Task: estimate the r²SCAN result for the point defect Cu_Zn in PSb₃Sn₂Zn₂ in C2, #5 (1 out of 8).
Answer: substitution energy E_sub 0.6 eV

Q: What does r²SCAN give for In substituting for Zn in Ba3Pd4Zn4 in I-42m (1 in 12)?
A: The substitution energy E_sub is -0.3 eV.

Task: estimate the rev-vdW-DF2 result for the point defect Mg_Ga (site 1 of 2) in epsilon-gallium selenide (1 out of 16).
Answer: substitution energy E_sub 0.0 eV

Q: What does PBEsol give for the point defect Pb_Mo in AlC₂Mo₂Ti in P6₃/mmc, #194 (1 out of 16)?
A: The substitution energy E_sub is 5.4 eV.